DFT results

| Compound | Symmetry | Functional | Refractive index n_a at 589 nm | Refractive index along the b axis at 589 nm | Index of refraction along c at a wavelength of 589 nm |
|---|---|---|---|---|---|
| NaCo2FeF8 | Cmmm | r2SCAN+U shifted to the HSE06 gap | 1.60 | 1.56 | 1.59 |